Simulation summary

We ran LDA on Ti3InN (Pm-3m) (+1.5% uniaxial strain along [001]) and found that its strain energy per atom is 0.137 meV per atom and its axial stress under uniaxial loading (tensile positive) is 0.205 GPa.